Calculated properties

Task: estimate the DFT-r2SCAN result for Rb3AgPdO4 in Cmcm.
Answer: maximum phonon frequency ω_max at the Gamma point (no NAC) 586 cm^-1, wavenumber of the most intense infrared absorption band 471 cm^-1, fraction of the total IR intensity in the strongest line 47 %, integrated intensity of the strongest infrared band 1377 km/mol per formula unit and volume-normalised total infrared band strength 16.75 km/mol per Å³

Q: What does DFT-r2SCAN give for F6HfRb2 in No. 225?
A: The maximum phonon frequency ω_max at the Gamma point (no NAC) is 595 cm^-1.

Task: estimate the DFT-r2SCAN result for InKO8Se2 in No. 148.
Answer: maximum phonon frequency ω_max at the Gamma point (no NAC) 972 cm^-1, frequency of the most intense Raman mode in the 120–400 cm⁻¹ range 302 cm^-1, Raman scattering efficiency of the strongest peak in the 120–400 cm⁻¹ range 98.6 10⁻⁹ per cm and steradian, total Raman scattering efficiency in the 120–400 cm⁻¹ range (excluding LO modes) 197.1 10⁻⁹ per cm and steradian and peak area of the strongest Raman mode in the 120–400 cm⁻¹ region normalized to the area of the entire spectrum 17 %

Q: What does r²SCAN+rVV10 give for I3Sc in No. 148?
A: The maximum phonon frequency ω_max at the Gamma point (no NAC) is 256 cm^-1.